First-principles data

| Compound | Space group | Case | Method | Density of states within about 0.4 eV of the Fermi level [states/eV per atom] |
|---|---|---|---|---|
| Hf2ZrTiN4 | Pmmm | - | DFT-PBEsol | 0.353 |
| MoSe2Te2Ti | P-6m2, no. 187 | neutral missing tellurium atom (v_Te), 24 atoms/cell | DFT (LDA) | 0.454 |
| cobalt nickel silicide Co3NiSi4 | R3, no. 146 | nickel-site gold (Au_Ni), 1 of 4 replaced | DFT-PBE | 0.372 |
| In2GaN2As | C2 | Se substituting for N (next to 2 Ga and 2 In), 1 in 10 | DFT-PBE | 0.123 |